Simulation summary

Task: estimate the r²SCAN result for CsCl-type zirconium cobalt.
Answer: rms Fermi velocity 5.62 ×10⁵ m/s

Q: What does r²SCAN give for monoclinic Co1 La4 Rh1 [C2/m]?
A: The rms Fermi velocity is 3.73 ×10⁵ m/s and the spin polarisation of current is 9 %.

Task: estimate the r²SCAN result for tetragonal Co1 Ga2 Mn1 [I4/mmm].
Answer: rms Fermi velocity 4.19 ×10⁵ m/s and resistivity times mean free path 22.6 ×10⁻¹⁶ Ω m²